Calculated properties

formula & space group & case & functional & remark & result & experiment \\
\hline
TiMo & P2$_1$/m & (001)-oriented surface, 10.1 Å film & PBE & - & work function 3.41 eV & - \\
In$_2$SbBi & R3m & under +0.8% of biaxial strain in the (0001) plane ({111} on the underlying cubic axes) & PBEsol & - & lattice constant a 4.720 Å; lattice constant c 22.79 Å & - \\
6H-silicon carbide & - & neutral silicon-on-carbon antisite defect (SiC) (site 1 of 3), 48-atom cell & PBE0 & - & computed widest gap near the Fermi level 1.962 eV; computed gap between filled and empty levels 1.962 eV & undoped SiC (6H, P63mc): band gap 3.03 eV (300 K) \\
InAl$_3$ & Pmmm & (110)-oriented surface, 9.6 Å film & PBE & - & mean distance to the nearest neighbour 2.863 Å; distance between the film's outermost nuclei 7.841 Å; shortest distance between two atoms 2.736 Å & - \\
Cd$_3$HgTeS$_3$ & Cm & - & PBEsol & - & energy of mixing from Cd3HgTe4 and Cd3HgS4 in the Cm structure 31.66 meV/atom & - \\
YSc2InN4 & I4/mmm & (100) surface, 7.0 Å film & RPBE & - & electron affinity 2.28 eV & - \\
Sc$_2$InN$_3$ & P$\bar{3}$m1 & under +3% of biaxial strain in the (0001) plane ({111} on the underlying cubic axes) & r2SCANh & - & computed widest gap near the Fermi level 2.131 eV; computed gap between filled and empty levels 2.131 eV & - \\
ScGaAl$_2$N$_4$ & Pm & substitutional oxygen on the nitrogen site (ON) (next to 3 Al and 1 Sc), under +3% of biaxial strain in the (010) plane ({11-20} on the underlying hexagonal axes), 1 in 16 & optB88-vdW & doubtful: it includes the strain energy of another functional's geometry & substitution energy -0.89 eV & - \\
LiSbSn$_2$O$_6$ & R3 & neutral tin-site vacancy (VSn) (site 2 of 2), 30-atom cell, from the pure elements & PBE & doubtful & formation energy 1.91 eV & - \\
NiAs-type PtSb & P63/mmc & (11-20) surface, 8.5 Å film & PBE & - & surface energy 0.63 J/m2 & - \\
Fe3Co4Ni5 & Pmmm & - & PBEsol & doubtful: it includes the strain energy of another functional's geometry & formation energy -0.03 eV/atom & - \\
HfZr$_2$CN$_2$ & Imm2 & (010)-oriented surface, 9.2 Å film & PBE & - & surface energy 1.44 J/m2 & - \\
MnNiAl$_2$ & P4/mmm & (110)-oriented surface, 5.9 Å film & PBE & - & work function 4.82 eV & - \\
Cd3HgSe4 & P-43m & - & WC & - & shear modulus (Hill average) 12.62 GPa; Young's modulus (Hill average) 35.09 GPa; energy of mixing from HgSe and CdSe in the F-43m structure 3.637 meV/atom; Poisson's ratio (Hill average) 0.391; longitudinal speed of sound in a polycrystal 3.370 km/s; transverse speed of sound in a polycrystal 1.427 km/s & - \\
L12 PtAu3 & Pm-3m & - & PBEsol & doubtful & mean Fermi velocity 6.883 10⁵ m/s & - \\
Ge$_9$Si$_5$ & Cm & neutral germanium-on-silicon antisite defect (GeSi) (site 2 of 5), 42-atom cell, Ge-rich & PW91 & doubtful: it includes the strain energy of another functional's geometry & formation energy 0.19 eV & - \\
cotunnite-type barium hydride & - & (010)-oriented surface, 4.1 Å film & PBE & - & ionization energy 4.14 eV & - \\
Ti$_2$Pd$_3$ & Cmcm & (001)-oriented surface, 9.1 Å film & PBEsol & - & density of states within about 0.2 eV of the Fermi level 0.898 states/eV per atom & - \\
CsNa$_2$BO$_3$ & - & (100) surface slab, about 9 Å thick, with Se for the outermost O & PBE & - & computed smallest direct gap 1.830 eV & - \\
Ta$_2$TiC$_3$ & Immm & - & BLYP & - & computed band gap 0.00 eV & - \\
Sc$_8$AlInN$_{10}$ & P2/m & - & LDA & doubtful: the gap is so narrow that the bands may be inverted & hole mass (harmonic mean over directions) 0.704 m_e & - \\
L11 NiCu & R-3m & (10-10) surface, 3.6 Å film & optB88-vdW & - & work function 4.95 eV & - \\
wurtzite ZnSe & P63mc & (11-20) surface, 4.0 Å film & HSE06@PBE & - & computed band gap 3.75 eV & bulk ZnSe (wurtzite, P63mc): band gap 2.8 eV (300 K, direct) \\
wurtzite indium phosphide & - & (10$\bar{1}$0)-oriented surface, 14.5 Å film & PBE & - & surface energy 0.51 J/m2 & InP (F-43m): surface energy 0.86 J/m² (single crystal, (110) face, indentation bend fracture) \\
CrMnAlSb & P2$_1$ & (001)-oriented surface, 9.9 Å film & PBEsol & - & density of states within about 0.2 eV of the Fermi level 0.817 states/eV per atom; spin polarisation near the Fermi level -10.48 %; largest spin moment on one atom 3.455 μB & - \\
SnSi$_2$Ge$_3$ & I$\bar{4}$m2 & - & PET-OMAD-S (machine-learned potential) & - & bulk modulus 64 GPa & - \\
Hf$_3$NbO$_8$ & Pmm2 & neutral hafnium self-interstitial (Hf$_\text{i}$), 24-atom cell, from the pure elements & MACE-MPA-0 (machine-learned potential) & - & formation energy 4.54 eV & - \\
cubic gallium arsenide & - & (110)-oriented surface, 18.3 Å film & PBE & - & surface energy 0.57 J/m2 & surface energy 0.76 J/m² ((110) face, fracture surface energy) \\
Ni4TiSiO8 & F-43m & Bi substituting for Ni, 1 in 8 & PBEsol & - & computed widest gap near the Fermi level 0.641 eV; computed gap between filled and empty levels 0.000 eV & - \\
MgZnBr$_4$ & C2/m & - & PBEsol+D3(BJ) & doubtful: it includes the strain energy of another functional's geometry & formation energy -1.43 eV/atom & - \\
wurtzite zinc oxide & P6$_3$mc & (10$\bar{1}$0)-oriented surface, 11.2 Å film & PBEsol & - & computed band gap 0.86 eV & bulk ZnO (wurtzite, P63mc): band gap 3.37 eV (bulk) \\
InGa2AlSb4 & P1 & neutral Ga-on-Al antisite, 32-atom cell, from the pure elements & LDA & doubtful: it includes the strain energy of another functional's geometry & formation energy 0.11 eV & - \\